Compound	Symmetry	Theory	Remark	Result
HgCdTe2	P3m1, #156	r²SCAN + spin-orbit coupling	The undoped crystal's own electrons and holes change the coefficient by 10 μV/K or more up to 10¹⁹ per cm³ at 300 K, up to 10¹⁹ at 600 K and up to 10²⁰ at 900 K, and the second set's often at heavier doping and lower temperature too. Those values, of which some even have their sign reversed, hang on the gap, and on giving electrons and holes the same relaxation time. r2SCAN usually makes a gap too narrow. HSE06 gives these bands a gap of 0.34 eV	number density of carriers of each sign without doping at 300 K 3.1e+17 per cm³; number density of carriers of each sign without doping at 600 K 1.8e+18 per cm³; number density of carriers of each sign without doping at 900 K 5e+18 per cm³
zinc gallium telluride	P-42m, #111	HSE06 + spin-orbit coupling	-	number density of carriers of each sign without doping at 600 K 7.4e+14 per cm³; number density of carriers of each sign without doping at 900 K 5.6e+16 per cm³
Ba2Ca2BiPO	I4mm	r²SCAN + spin-orbit coupling	The undoped crystal's own electrons and holes change the coefficient by 10 μV/K or more up to 10¹⁸ per cm³ at 300 K, up to 10¹⁹ at 600 K and up to 10¹⁹ at 900 K, and the second set's often at heavier doping and lower temperature too. Those values hang on the gap, and on giving electrons and holes the same relaxation time. r2SCAN usually makes a gap too narrow. HSE06 gives these bands a gap of 0.37 eV	number density of carriers of each sign without doping at 300 K 1.1e+17 per cm³; number density of carriers of each sign without doping at 600 K 2.4e+18 per cm³; number density of carriers of each sign without doping at 900 K 9.6e+18 per cm³
PdTeI2	P-1, #2	r²SCAN + spin-orbit coupling	The undoped crystal's own electrons and holes change the coefficient by 10 μV/K or more up to 10¹⁸ per cm³ at 300 K, up to 10²⁰ at 600 K and up to 10²⁰ at 900 K, and the second set's often at heavier doping and lower temperature too. Those values, of which some even have their sign reversed, hang on the gap, and on giving electrons and holes the same relaxation time. r2SCAN usually makes a gap too narrow. HSE06 gives these bands a gap of 0.49 eV	number density of carriers of each sign without doping at 300 K 5.8e+17 per cm³; number density of carriers of each sign without doping at 600 K 1.1e+19 per cm³; number density of carriers of each sign without doping at 900 K 4.2e+19 per cm³
MgNiO3	R-3, #148	r²SCAN+U + spin-orbit coupling	-	number density of carriers of each sign without doping at 900 K 3.7e+16 per cm³
arsenic(III) selenide	R-3m, #166	r²SCAN + spin-orbit coupling	The undoped crystal's own electrons and holes change the coefficient by 10 μV/K or more up to 10¹⁸ per cm³ at 600 K and up to 10¹⁹ at 900 K, and the second set's often at heavier doping and lower temperature too. Those values, of which some even have their sign reversed, hang on the gap, and on giving electrons and holes the same relaxation time. r2SCAN usually makes a gap too narrow. HSE06 gives these bands a gap of 0.74 eV	number density of carriers of each sign without doping at 300 K 4.9e+14 per cm³; number density of carriers of each sign without doping at 600 K 3.3e+17 per cm³; number density of carriers of each sign without doping at 900 K 4.5e+18 per cm³
Mg9Si5	P63/m, #176	r²SCAN + spin-orbit coupling	The undoped crystal's own electrons and holes change the coefficient by 10 μV/K or more up to 10¹⁹ per cm³ at 300 K, up to 10¹⁹ at 600 K and up to 10²⁰ at 900 K, and the second set's often at heavier doping and lower temperature too. Those values, of which some even have their sign reversed, hang on the gap, and on giving electrons and holes the same relaxation time. r2SCAN usually makes a gap too narrow. HSE06 gives these bands a gap of 0.17 eV	number density of carriers of each sign without doping at 300 K 2.5e+18 per cm³; number density of carriers of each sign without doping at 600 K 1.5e+19 per cm³; number density of carriers of each sign without doping at 900 K 4.2e+19 per cm³
CuHg2BS4	I-4, #82	HSE06 + spin-orbit coupling	-	number density of carriers of each sign without doping at 900 K 2.1e+16 per cm³